Calculated properties

At the rev-vdW-DF2 level, SiFI on the Si-terminated IrSi(011) surface (axes b < a < c) shows a Bader net charge Q_ads of 0.62 e, a work function change upon adsorption at one adsorbate per 1.57 nm² of -0.05 eV and a top harmonic vibrational frequency of the adsorbed species of 836 cm-1.
At the binary-encounter-Bethe (BEB) theory on Hartree-Fock orbitals with an ωB97M-V threshold level, gaseous Ni(CO)2(NMe3) (name: dicarbonyl(trimethylamine)nickel) (remark: not checked against measurements; its ionization threshold is unsure; Hartree-Fock's electronic state may differ from DFT's) shows a peak electron-impact total ionization cross section (TICS) of 18.2 Å² and an electron energy E_max at peak ionization cross section of 94 eV.
According to PBEsol, tetragonal (P42/nmc) HfO2 with Y on 12.5% of the cation sites, Si on 6.25% of the cation sites and compensating vacancies on 3.12% of the O sites (stress-free, one quasi-random Hf26Y4Si2O62 cell) (remark: not checked against measurements) has a shortest pseudocubic lattice parameter of 5.082 angstrom, an intermediate pseudo-cubic cell parameter of 5.113 angstrom and a largest pseudocubic lattice parameter of 5.116 angstrom.
According to ωB97M-V/SMD//B3LYP-D4, the intermediate in the aqueous cleavage of the Si-O bond of Si(C(CH3)3)(OH)2-OSiH3 (a cluster model of a low-k film or a silane's monolayer) by OH⁻ (3 further explicit waters, etchant at 1 mol/L, associative path; at this point: adduct) has a bond order (Wiberg) of the Si–O linkage to the departing fragment of 0.54, an IAO atomic charge at the Si centre of 1.73 e and an intrinsic atomic orbital (IAO) charge of the departing oxygen of -1.04 e.
At the r2SCAN level, an O vacancy in amorphous Ga-Zn oxide (Ga:Zn = 5:1) (174-atom sample no. 5) (remark: a learned potential made the glass; not checked against measurements) shows a mean energy over all O sites relative to the most stable form found, charge +2, each only locally relaxed of 1.89 eV and a standard deviation of the energy among all O sites at charge state +2 after local relaxation only of 0.83 eV.
At the CCSD(T)//ωB97X-D3(BJ) level, the gas-phase dissociative ionization e⁻ + HNCO → NCO + H⁺ + 2 e⁻ (parent molecule: isocyanic acid) shows a 0 K thermochemical threshold energy of 18.32 eV.
At the optB88-vdW//rev-vdW-DF2 level, Cl* + Si2H6* → HCl* + SiH3SiH2* on Si-terminated NbSi2(10-12) (remark: not checked against measurements) shows a reaction energy with each species adsorbed separately of 0.85 eV.
According to LDA, orthorhombic Pca2_1 Hf0.5Zr0.5O2:Ca (3.12% of cation sites) with compensating vacancies on 1.56% and additional uncompensated vacancies on 1.56% of the O sites (no applied stress, Zr16Hf15CaO62 quasirandom supercell (one configuration), homogeneous reversal via polar-spacer layer interchange) (remark: not checked against measurements) has a polarisation switching barrier of 49.6 meV per formula unit, a relative energy of the reversed state (initial state = 0, dopants not redistributed) of 24.9 meV per formula unit and a ½ΔP on switching, c-axis component of 51.0 μC/cm².
According to HISS, a Si monovacancy in hafnon (hafnium silicate) (overall spin moment 2 μB when the defect charge is 0, 1 μB when it is -1) (remark: the same atoms are lower as another defect) has a generalized coordinate change ΔQ, charge states 0/-1 of 3.28 amu^½ Å and a peak atomic displacement for the 0/-1 charge-state pair of 0.33 angstrom.
According to r2SCAN-D4//ωB97X-D3(BJ), the gas-phase ligand exchange SiH3N(CH3)2 + Al(C2H5)3 → SiH3CH2CH3 + Al(N(CH3)2)(C2H5)2 (remark: not checked against measurements) has an activation enthalpy ΔH‡ at 298 K for the singlet pathway from isolated reactants of -4.8 kJ/mol.
According to r2SCAN with spin–orbit coupling + Boltzmann transport with a constant mean free path, La4B4Cl5 [C2/m, no. 12] (relaxed using the r2SCAN functional, b the shortest axis and a the longest) (remark: the same calculation in r2SCAN missed its lab check; may not be converged; so anisotropic that a polycrystal's value can lie far from the mean; numerically unsure, as it hardly conducts in one direction) has an apparent charge-carrier density from the modulus of the mean Hall constant at 295 K of 0.0385 ×10²² cm⁻³.
At the ωB97M-V/SMD//B3LYP-D4 level, the first transition state in the aqueous cleavage of the Si-H bond of SiH(SiH3)2-H (a cluster model of silicon) by water (helped by F⁻) (3 further explicit waters, etchant at 1 mol/L, associative path; at this point: Si-O forms and 2 H transfers) shows a bond order (Wiberg) of the Si–H linkage to the departing fragment of 0.79, an IAO atomic charge at the Si centre of 0.32 e, an intrinsic atomic orbital (IAO) charge of the departing hydrogen of -0.25 e and a Wiberg bond index (WBI) for the incipient Si–O bond of 0.23.
At the rev-vdW-DF2//r2SCAN+rVV10 level, the reaction Ru(EtCp)2 → C14H17Ru* + H* (by C-H scission, on the surface's metal atoms; Ru(EtCp)2 = bis(ethylcyclopentadienyl)ruthenium) on bare TiN(100) (1.16 nm² cell) (remark: r2SCAN+rVV10 missed its lab check on barriers; crowded by its periodic images) shows an apparent barrier (transition state vs. separated reactants) of 0.49 eV.
At the rev-vdW-DF2 level, the reaction ScCp2Cl(g) + 2 [AlI3]2(g) + 7 H2(g) → Al3Sc(s) + AlCl(g) + 2 CpH(g) + 12 HI(g) (remark: this method missed its lab check, putting depositions too far uphill) shows a ΔE_elec of reaction of 15.70 eV, a reaction Gibbs energy at 200 °C with all gaseous species at partial pressures of 1 bar of 11.58 eV, a reaction Gibbs energy at 300 °C with all gaseous species at partial pressures of 1 bar of 10.80 eV and a reaction Gibbs energy at 400 °C with all gaseous species at partial pressures of 1 bar of 10.05 eV.
At the TASK on r2SCAN+rVV10 geometries level, an MFM capacitor at V = 0 (film: Pca21 Hf0.5Zr0.5O2 (001), both electrodes: Mo (110)) (8 cation planes thick, ordered alloy, bcc Mo strained to fit the film, abrupt single-domain model, polarization counted from cubic fluorite, with Ti in place of all the outermost cations at its top interface, at the bottom electrode) (remark: the same calculation in r2SCAN+rVV10 missed its lab check; includes any change in the interface's bonding) shows an electron barrier with polarization pointing away from the electrode minus that with it pointing toward the electrode of 0.29 eV.
According to rev-vdW-DF2//r2SCAN+rVV10, the reaction O-[C6H15Si]* + Ru(EtCp)2 → O-Ru(EtCp)* + [C6H15Si]EtCp (Ru(EtCp)2 = bis(ethylcyclopentadienyl)ruthenium) at a full inhibitor layer of butyl(dimethylamino)dimethylsilane (bound by SiMe2(nBu)(NMe2) + H* → SiC6H15* + C2H7N; 0.7 per nm²) on model SiOCH: methylated a-SiO2, 2.8 Si-CH3 nm⁻², 1.4 OH nm⁻² (1.45 nm² of surface per supercell) (remark: not checked against measurements; a higher saddle may lie on the way; from a constrained structure, not a true saddle; one patch of a glass that a learned potential made; the slab may have a lower form) has an apparent barrier (transition state vs. separated reactants) of 3.02 eV and an activation energy from the adsorbed state of 3.65 eV.
At the LDA level, a bilayer of WSSe (Se-W-S from the bottom) on MoSSe (S-Mo-Se from the bottom) in AbA BaB stacking (sites lettered from the bottom, anions in capitals, strained to a common lattice) (remark: not checked against measurements) shows a VBM relative to the vacuum level above of -5.926 eV and a CBM vs. vacuum (top surface) of -4.658 eV.
At the ωB97M-V//ωB97X-D3(BJ) level, the gas-phase dissociative ionization e⁻ + BMe(PH3) → BMe⁺ + PH3 + 2 e⁻ (remark: not checked against measurements; a ground state's spin is unsure) shows a 0 K thermochemical threshold energy of 8.79 eV.
According to r2SCAN, an interstitial H2 molecule in amorphous In-Ga-Zn oxide (In:Ga:Zn = 2:1:3) (Fermi level at the conduction band minimum, against H2 gas) (remark: a learned potential made the glass; not checked against measurements) has a σ(E_form) over void-adjacent sites (intact H2, q = 0) of 0.16 eV.
According to r2SCAN+rVV10, a C atom (bonded to H and 2 O) of intact adsorbed HCOOH on amorphous Al2O3 surface at a coverage of 7.2 OH per nm² (0.90 nm⁻² coverage) (remark: one small patch, and a learned potential made the glass; the surface is metastable, as it has a lower form; at best metastable, as a reacted form is lower) has a C–H bond length of 1.09 angstrom, a d_min(C–O) of 1.24 angstrom, a max. C-O bond distance of 1.29 angstrom and a vertical offset Δz from the highest non-H atom of the pre-adsorption surface of 0.9 angstrom.
According to CCSD(T)//PBE0-D3(BJ), the gas-phase reaction SiH2I2 + NH3 → SiH2I(NH2) + HI has a ΔH_rxn at 298 K of 14.8 kJ/mol.
At the HSE06 on r2SCAN geometries level, In_C at the (111) CTB in carbon [Fd-3m, no. 227] (0 charge state, its own carrier present, heavy-doping regime) (remark: not checked against measurements) shows a segregation energy at the site closest to the fault plane (negative = bound) of -0.486 eV.
At the r2SCAN level, nickel monosilicide [Pnma, no. 62] (MnP-type cell with c > a > b, [010] shear loading on (001), otherwise stress-free) shows a relative change in shear-plane spacing at 10.9% shear strain of 3.4 %, a relative change in shear-plane spacing at 11.4% shear strain of 4.0 %, a relative change in shear-plane spacing at 12.2% shear strain of 5.0 % and a relative change in shear-plane spacing at 14% shear strain of 6.0 %.
According to HSE06, a regular Si-Si bond with added 2 H near the interface of SiO2 on Si(001) (0.2 Å from interface 2 on the amorphous SiO2 side) (remark: one site in one model; not checked against measurements) has a binding energy (positive if bound) relative to 2 separate atoms of interstitial H 7.1 Å into the Si (Fermi level at the VBM of Si) of 1.22 eV, a binding energy (positive if bound) relative to 2 separate atoms of interstitial H 7.1 Å into the Si (Fermi level at mid-gap of Si) of 2.35 eV and a binding energy (positive if bound) relative to 2 separate atoms of interstitial H 7.1 Å into the Si (Fermi level at the CBM of Si) of 2.15 eV.